Calculated properties

According to r2SCAN meta-GGA, F₆MoTl₃ [C2/m, #12] has a density of 7.17 g/cm³, an energy above competing phases of -6 meV/atom and a cohesive energy of 3.94 eV/atom.

At the r2SCAN meta-GGA level, ordered Hg₀.₅Zn₀.₅SiAs₂ [I-42m, #121] shows a density of 5.67 g/cm³, an energy above competing phases of 94 meV/atom and a cohesive energy of 2.93 eV/atom.

At the r2SCAN meta-GGA level, CdNTi₂ [P6₃/mmc, #194] shows a density of 6.47 g/cm³, an energy above competing phases of -18 meV/atom, a cohesive energy of 4.91 eV/atom and a states at Fermi level of 0.48 per eV per atom.

At the r2SCAN+rVV10 level, CsF₈OP [P-1, #2] shows a density of 3.29 g/cm³, an energy above competing phases of 30 meV/atom and a cohesive energy of 3.54 eV/atom.